Formula; Space group; Case; experiment; Functional; Remark; Result
tetragonal Al2SbAs; P-4m2; neutral vacant Sb site, 32-atom cell, from the pure elements; -; DFT (PBE); -; defect formation energy 2.90 eV
rhombohedral Ca2SeTe(11-20) slab; R3m; 9.5 Å film; -; HSE06@PBE; -; computed minimum direct band gap 3.236 eV
cubic Ti-Mo-Al compound Ti2MoAl(1 1 0) slab; Fm-3m; 6.7 Å film; -; DFT (PBEsol); -; WF 4.55 eV
monoclinic WSSe; Pm; 2D form, 1 layer; -; r²SCAN+D3(BJ)-ATM; doubtful; ionization energy 5.28 eV
monoclinic Ga4Al4N5P3; Pm; C substituting for N (site 3 of 5), 20% C; -; DFT (PBE); -; "a-axis length 4.957 Å; lattice parameter b 3.314 Å; length of lattice vector c 14.07 Å; mean distance between the dopant and its 4 nearest neighbours 2.022 Å; lattice volume change on a per-atom basis 0.552 %"
hexagonal Au-Cu compound AuCu3; P-6m2; Pt substituting for Au, 11.1% Pt; -; DFT (PBEsol); -; "a-axis length 2.685 Å; length of lattice vector c 8.382 Å; mean distance between the dopant and its 12 nearest neighbours 2.688 Å; lattice volume change on a per-atom basis -0.614 %"
Bi2O2Se; I4/mmm; (101) surface, 3.7 Å film; Bi2O2Se (I4/mmm): ionisation energy = 5.1 eV (n-type, valence band level); DFT (PBEsol); -; ionization energy 5.14 eV
cubic Si4GeC3; P-43m; -; -; PET-MAD-S 1.6 (machine-learned potential); -; average volume per atom 12.5 Å³/atom
WMoTe2S2; -; 2D form; -; rSCAN; doubtful: it includes the strain energy of another functional's geometry; alloy formation energy referenced to the corresponding WMoTe4 and WMoS4 sheets -74.27 meV atom⁻¹
monoclinic Pd-Au compound PdAu4(0 0 1) slab; C2/m; 18.0 Å film; -; DFT (PBEsol); -; surface energy σ 1.27 J m-2
triclinic BiSb5Te9; P1; neutral vacant Sb site (site 5 of 5), 30-atom cell, from the pure elements; -; r²SCAN+D3(BJ); -; defect formation energy 1.74 eV
orthorhombic Ta2O5 (tantalum oxide); Pmmn; (0 1 0) facet, 13.1 Å film; -; DFT (PBE); -; ionization energy 5.61 eV